We ran r²SCAN on AgCrZrSe4 [Imma] and found that its mean Bader charge on silver atoms is 0.38 e, its mean Bader charge on chromium atoms is 1.28 e, its mean Bader charge on zirconium atoms is 2.07 e and its mean Bader charge on selenium atoms is -0.93 e.
We ran r²SCAN on Ti4PdPt [P4/mmm] and found that its mean Bader charge on titanium atoms is 0.88 e, its mean Bader charge on palladium atoms is -1.49 e and its mean Bader charge on platinum atoms is -1.77 e.
We ran r²SCAN on FrSO3F [P2_1/c] and found that its mean Bader charge on francium atoms is 0.96 e, its mean Bader charge on sulfur atoms is 4.02 e, its mean Bader charge on oxygen atoms is -1.41 e and its mean Bader charge on fluorine atoms is -0.74 e.
We ran r²SCAN on Zr10CoBi6 [P-31m] and found that its mean Bader charge on zirconium atoms is 1.09 e, its mean Bader charge on cobalt atoms is -1.99 e and its mean Bader charge on bismuth atoms is -1.49 e.